First-principles data

distorted, bare (100) slab of cubic TaN, surface Ta atom (bonded to 5 N, and to C of the adsorbate; 0.7 Å below the adsorbate-free surface's top heavy atom) beside reacted SiMe3(NHSiMe3) (split into C3H10NSi (on Ta) and C3H9Si (on Ta)), surface concentration Γ = 0.65 nm⁻² by r2SCAN ΔSCF on r2SCAN+rVV10 geometries (remark: its lab check passed, but had no case like this; the thin slab distorts; the surface is metastable, as it has a lower form; the slab is probably too thin, so it may be 0.4 eV off; its calibration, in a metal, may not carry over; other products may be lower) -> Ta 4f7/2 XPS peak position on a Fermi-referenced binding-energy scale calibrated with one measured line 23.93 eV